According to r²SCAN+rVV10 on rev-vdW-DF2 geometries, an ordered monolayer of the phosphonic acid C12H27O3P (R-PO(OH)2 → RPO3H* + ½ H2, R = dodecyl) on bare Cu(110) (3.19 molecules per nm², 2 per cell) (remark: not checked against measurements; a thicker slab binds a little more weakly) has a reaction energy per molecule (from the uncoated surface and the gas, negative if favourable) of -3.08 eV.
At the rev-vdW-DF2 level, an ordered monolayer of the phosphonic acid C6H7O3P (R-PO(OH)2 → RPO3H* + H*, R = phenyl, H* on a surface anion) on pristine (10-10) face of AlN (3.24 molecules/nm², 1 per cell) (remark: not checked against measurements; protons moved, so the layer isn't quite the equation's product) shows a reaction energy per molecule (from the uncoated surface and the gas, negative if favourable) of -6.78 eV and a reaction energy per area (from the uncoated surface and the gas, negative if favourable) of -22.0 eV/nm².
At the rev-vdW-DF2 level, an ordered monolayer of the aminosilane C10H17NSi (O-H* + R-SiMe2(NMe2) → O-SiMe2R* + HNMe2, R = phenyl) on hydroxylated wurtzite ZnO(0001), with 5.6 bridging OH per nm² (2.22 molecules/nm², 2 per cell) (remark: not checked against measurements; the polar slab has an unscreened field) shows a reaction energy per molecule (from the uncoated surface and the gas, negative if favourable) of -1.13 eV and a reaction energy per area (from the uncoated surface and the gas, negative if favourable) of -2.5 eV/nm².
According to rev-vdW-DF2, an ordered monolayer of the amine C8H19N (R-NH2 → RNH2*, R = octyl) on bare Pt(111) surface (4.28 molecules/nm², 2 per cell) (remark: not checked against measurements) has a reaction energy per molecule (from the uncoated surface and the gas, negative if favourable) of -1.62 eV, a reaction energy per area (from the uncoated surface and the gas, negative if favourable) of -7.0 eV/nm² and a work function of the uncoated surface of 5.99 eV.
According to rev-vdW-DF2, an ordered monolayer of the carboxylic acid C7HF5O2 (R-COOH → RCOO* + H*, R = pentafluorophenyl, H* on a surface anion) on pristine (10-10) face of GaN (2.43 molecules/nm², 2 per cell) (remark: not checked against measurements) has a reaction energy per molecule (from the uncoated surface and the gas, negative if favourable) of -3.74 eV and a reaction energy per area (from the uncoated surface and the gas, negative if favourable) of -9.1 eV/nm².
At the optB88-vdW on rev-vdW-DF2 geometries level, an ordered monolayer of the carboxylic acid C12H24O3 (R-COOH → RCOO* + ½ H2, R = 11-hydroxyundecyl) on bare Rh(111) surface (5.36 molecules/nm², 1 per cell) (remark: not checked against measurements) shows a reaction energy per molecule (from the uncoated surface and the gas, negative if favourable) of -2.20 eV.